Relaxed structures from a DFT study of a free-standing 0.73 nm thick (100) film of PtAl (P213); 6 atomic layers, both faces Al/Pt-terminated and cut 0.92 Å above the next Al/Pt layer, with 4.2 H atoms/nm² adsorbed in an ordered layer on the top face

They can include metastable forms, forms that only their symmetry keeps from distorting, and reference structures, such as a clean host or a free molecule. Many lattices were held, and may come from another functional.

A film (6 Al, 1 H and 6 Pt atoms), relaxed in PBEsol:
13
Lattice="4.8774 0 0 0 4.8774 0 0 0 20.8" pbc="T T F"
Al 0.837 1.735 7.585
Pt 1.717 4.13 7.648
Al 4.171 4.083 8.231
Pt 3.271 1.636 8.39
Al 1.744 3.16 9.949
Pt 0.765 0.75 9.984
Pt 4.183 3.203 10.733
Al 3.185 0.709 10.766
Al 0.672 1.61 12.434
Pt 1.595 4.089 12.416
Pt 3.143 1.695 13.079
Al 4.056 4.201 13.13
H 1.912 2.96 13.718

A film (6 Al, 1 H and 6 Pt atoms), relaxed in PBEsol:
13
Lattice="4.8774 0 0 0 4.8774 0 0 0 20.8" pbc="T T F"
Al 0.907 1.605 7.564
Pt 1.792 4.013 7.605
Al 4.241 3.969 8.235
Pt 3.338 1.521 8.371
Al 1.792 3.046 9.897
Pt 0.808 0.634 9.977
Pt 4.233 3.077 10.746
Al 3.262 0.63 10.772
Pt 1.772 3.981 12.288
Al 0.916 1.562 12.466
Pt 3.39 1.719 13.147
Al 4.208 4.136 13.137
H 3.44 1.223 14.67

A film (6 Al, 1 H and 6 Pt atoms), relaxed in PBEsol:
13
Lattice="4.8774 0 0 0 4.8774 0 0 0 20.8" pbc="T T F"
Al 0.795 1.711 7.6
Pt 1.677 4.12 7.639
Al 4.127 4.077 8.278
Pt 3.226 1.631 8.411
Al 1.676 3.162 9.937
Pt 0.692 0.746 10.015
Al 3.147 0.751 10.815
Pt 4.117 3.193 10.793
Pt 1.65 4.108 12.324
Al 0.795 1.686 12.511
Pt 3.266 1.851 13.191
Al 4.083 4.266 13.183
H 3.22 1.438 14.737

A film (6 Al, 1 H and 6 Pt atoms), relaxed in r2SCAN:
13
Lattice="4.8774 0 0 0 4.8774 0 0 0 20.8" pbc="T T F"
Al 0.771 1.704 7.6
Pt 1.651 4.101 7.612
Al 4.109 4.078 8.276
Pt 3.209 1.623 8.393
Al 1.67 3.176 9.927
Pt 0.696 0.761 10.017
Al 3.145 0.761 10.816
Pt 4.105 3.201 10.789
Pt 1.659 4.109 12.336
Al 0.805 1.691 12.508
Pt 3.285 1.84 13.217
Al 4.097 4.257 13.182
H 3.27 1.438 14.76

A film (6 Al, 1 H and 6 Pt atoms), relaxed in PBEsol:
13
Lattice="4.8774 0 0 0 4.8774 0 0 0 20.8" pbc="T T F"
Al 0.858 1.781 7.491
Pt 1.745 4.167 7.548
Al 4.191 4.117 8.17
Pt 3.291 1.678 8.298
Pt 0.782 0.794 9.862
Al 1.776 3.201 9.852
Al 3.241 0.758 10.699
Pt 4.219 3.226 10.673
Pt 1.715 4.144 12.237
Al 0.822 1.687 12.34
Pt 3.276 1.693 13.11
Al 4.136 4.176 13.114
H 4.046 2.54 14.329

A film (6 Al, 1 H and 6 Pt atoms), relaxed in r2SCAN:
13
Lattice="4.8774 0 0 0 4.8774 0 0 0 20.8" pbc="T T F"
Al 0.851 1.769 7.485
Pt 1.732 4.148 7.517
Al 4.185 4.118 8.168
Pt 3.29 1.673 8.281
Al 1.775 3.217 9.84
Pt 0.792 0.806 9.863
Al 3.241 0.77 10.706
Pt 4.21 3.237 10.672
Pt 1.718 4.139 12.248
Al 0.829 1.683 12.336
Pt 3.288 1.669 13.143
Al 4.143 4.159 13.127
H 4.045 2.572 14.336
